HSE06 on r2SCAN+rVV10 geometries predicts that a free-standing (100) film of 8 cation layers cut from tetragonal (P42/nmc) ZrO2 (indexed on a 3.6 × 3.6 × 5.2 Å cell, with 3 × (O replaced by NH) on each face per 37 Å² cell) (remark: not checked against measurements; it may have no barrier to the lower form; sensitive to the arrangement of H; only metastable) has a vacuum-level difference ΔE_vac between the two sides (absolute value) of 0.08 eV.